Simulation summary

Calculations on the reaction Ru(C6H6)* → Ru(cyclo[CCHCHCHCHCH])* + H* on Al/Ru-terminated RuAl(110) with r²SCAN+rVV10//rev-vdW-DF2 (remark: this method puts whole depositions too far uphill; an adsorbate's ring lies on the surface, and has nearly left its metal; the slab's lower magnetic state isn't used) yield a surface reaction energy ΔE, each adsorbate in its own cell of -0.52 eV. Calculations on *CH3CH2I → *C2H5 + *I on CH2CHCHCH2*-precovered Mo(110), 1.8 CH2CHCHCH2* nm⁻² (slab cell with a surface area of 1.12 nm²) with rev-vdW-DF2 (remark: not checked against measurements; the layer has a lower arrangement that the search missed) yield a surface reaction energy ΔE, each adsorbate in its own cell of -2.10 eV. With rev-vdW-DF2//r²SCAN+rVV10, we obtain for the reaction AsH2* + H* → AsH* + H2(g) (elimination from an adsorbed fragment; the group's H leaves with the other site's H) at two bonded surface atoms (Ga-AsH2 and P-H) on otherwise uncovered GaP(110) (A_cell = 1.25 nm²) (remark: not checked against measurements) a reaction energy ΔE with the products at infinite separation of 0.58 eV, a surface reaction energy before desorption of the gaseous product of 0.54 eV and a ΔE for desorption of the volatile product of 0.04 eV. With r²SCAN+rVV10//rev-vdW-DF2, we obtain for the Ir(100) surface reaction Ir(cyclo[CH2CHCHCHCHCH])(MeCp)* → Ir(MeCp)* + cyclo[CH2CHCHCHCHCH]* (remark: this method puts whole depositions too far uphill; a bond is so stretched that an adsorbate may be little more than its pieces; an adsorbate's ring lies on the surface, and has nearly left its metal) a surface reaction energy ΔE, each adsorbate in its own cell of -0.87 eV. With rev-vdW-DF2, we obtain for Mo(cyclo[CCHCHCHCHCH])(C6H6)* → Mo(C6H6)* + cyclo[CCHCHCHCHCH]* on Si-terminated Mo5Si3(110) (remark: this method puts whole depositions too far uphill) a surface reaction energy ΔE, each adsorbate in its own cell of -0.61 eV. With rev-vdW-DF2, we obtain for the surface reaction ZrF4* + AlCl2* → AlCl2F* + ZrF3* on an Al-terminated (110) slab of D0_23 ZrAl3 (remark: this method puts whole depositions too far uphill) a surface reaction energy ΔE, each adsorbate in its own cell of 0.46 eV. With r²SCAN+rVV10, we obtain for the reaction P-O + CH3OH → P-OCH3 + H-O of one molecule with one P-O bond in BPSG (Si28B6P4O75 model, Si:B:P = 14:3:2) (lowest among the bonds of this kind examined) (remark: this method missed its lab check on reaction energies; the glass is a bond-switching model) a reaction energy relative to the gas-phase molecule and the pristine glass (negative = exothermic) of -0.83 eV. Calculations on the etch step (*Ge)(*GeH)GeI2 + I(g) → (*Ge)GeI3 + *GeH• (I• breaking the Ge-Ge chain bond; once the site has reacted with 1 HI) on Ge(110) capped by a monolayer of H, one on each topmost Ge (1.36 nm² slab cell) with r²SCAN+rVV10 (remark: not checked against measurements; other bonds change too; without the halogen atom's spin-orbit coupling) yield a reaction energy relative to the separated reactants of -1.67 eV.